Task: estimate the r2SCAN+rVV10 result for monoclinic ZnAl2S4 (P21/m).
Answer: ΔE_f -1.18 eV per atom

Task: estimate the PBE result for Co (Fm-3m) (no spin).
Answer: ΔE_f 0.20 eV per atom
When Co (face-centered cubic, Fm-3m) is measured, the formation enthalpy is 0.11 kcal/mol (298 K, relative to hexagonal Co).

Q: What does r2SCAN give for Rb2SbF5 (Cmcm)?
A: The ΔE_f is -2.83 eV per atom.

Q: What does vdW-DF-cx give for trigonal PbMgGe2Cl14 (P-3)?
A: The ΔE_f is -1.12 eV per atom.

Q: What does optB86b-vdW give for Rb4In2O3 (C2/m)?
A: The ΔE_f is -1.22 eV per atom.

Q: What does r2SCAN give for monoclinic Ra3Sc2O6 (Pc)?
A: The ΔE_f is -3.17 eV per atom.

Task: estimate the PBEsol result for hexagonal La3PdAg2In3 (P-62m).
Answer: ΔE_f -0.57 eV per atom

Task: estimate the r2SCAN+rVV10 result for Cs2BiCl4F (P4/mmm).
Answer: ΔE_f -2.06 eV per atom

Q: What does r2SCAN give for monoclinic K4P2O7 (C2/c)?
A: The ΔE_f is -2.45 eV per atom.
Experiment gives K4P2O7 (phase not stated) a formation enthalpy of -3202 kJ/mol.

Q: What does r2SCAN give for DyNbO4 (I41/a)?
A: The ΔE_f is -3.48 eV per atom.

Q: What does r2SCAN give for orthorhombic ReOs (Pmma)?
A: The ΔE_f is -0.10 eV per atom.

Task: estimate the r2SCAN result for monoclinic Tb2ScNi2 (C2/m).
Answer: ΔE_f -0.33 eV per atom

Q: What does r2SCAN+rVV10 give for orthorhombic Ac2OsGa (Pmmn)?
A: The ΔE_f is -0.26 eV per atom.

Task: estimate the r2SCAN result for cubic PaPd2Sn (Fm-3m).
Answer: ΔE_f -0.62 eV per atom

Q: What does r2SCAN+rVV10 give for rhombohedral NaBaI3 (R-3)?
A: The ΔE_f is -1.77 eV per atom.

Task: estimate the vdW-DF-cx result for rhombohedral CsIF6 (R-3).
Answer: ΔE_f -2.04 eV per atom

Task: estimate the r2SCAN result for tetragonal ThGeSb (P4/nmm).
Answer: ΔE_f -0.65 eV per atom

Q: What does r2SCAN+rVV10 give for CsBaSb (Pnma)?
A: The ΔE_f is -1.02 eV per atom.

Q: What does r2SCAN+rVV10 give for tetragonal Ba2Sr2Nb3O10 (I4/mmm)?
A: The ΔE_f is -3.16 eV per atom.

Task: estimate the r2SCAN+rVV10 result for monoclinic SbTe3 (C2).
Answer: ΔE_f -0.05 eV per atom

Task: estimate the r2SCAN result for orthorhombic BiCd2O2(PO4) (Cmc21).
Answer: ΔE_f -1.80 eV per atom

Task: estimate the r2SCAN result for monoclinic LiGaCl4 (P21/c).
Answer: ΔE_f -1.61 eV per atom

Task: estimate the r2SCAN result for Sr2ZnGe2O7 melilite.
Answer: ΔE_f -2.39 eV per atom

Task: estimate the PBE result for cubic AcSe (Fm-3m).
Answer: ΔE_f -1.87 eV per atom